First-principles data

Al2 La1 (space group Imma) / r2SCAN meta-GGA / reflectance at 450 nm: 58 % / reflectance at 550 nm: 58 % / reflectance at 633 nm: 56 % / reflectance at 650 nm: 55 %
Ba2 Ga4 Pd3 Pt1 (space group P4̄m2) / r2SCAN meta-GGA / reflectance at 450 nm: 50 % / reflectance at 550 nm: 62 % / reflectance at 633 nm: 67 % / reflectance at 650 nm: 69 %
Al1 Sc6 Sn2 (space group P6̄2m) / r2SCAN meta-GGA / reflectance at 450 nm: 45 % / reflectance at 550 nm: 47 % / reflectance at 633 nm: 55 % / reflectance at 650 nm: 57 %
ZrCl (space group P-3m1) / r2SCAN+rVV10 / reflectance at 450 nm: 33 % / reflectance at 550 nm: 51 % / reflectance at 633 nm: 44 % / reflectance at 650 nm: 42 %